Simulation summary

| compound | symmetry | method | V/N [Å^3/atom] |
|---|---|---|---|
| Ac6ZnSi2S14 | P3 | r2SCAN+rVV10 | 25 |